Computed values

Calculations on an O atom (neighbours Ga at 1.91 Å (which has 5 O), In at 2.10 Å (5 O), In at 2.17 Å (6 O); 2.4 Å from the defect) at an O vacancy holding one H (charge +1; as H on metal; the missing O was bonded to 1 In and 3 Ga; nearest metals Ga at 2.0 Å, Ga at 2.3 Å, Ga at 2.4 Å, In at 2.5 Å and Ga at 3.7 Å) in InGaZnO4 with an amorphous structure with r2SCAN ΔSCF (remark: not checked against measurements; a learned potential made the glass; without the cell's charged background, about 0.2 eV higher per unit of positive charge) yield an oxygen 1s core-level binding energy minus its mean value in the film without defects of -0.27 eV.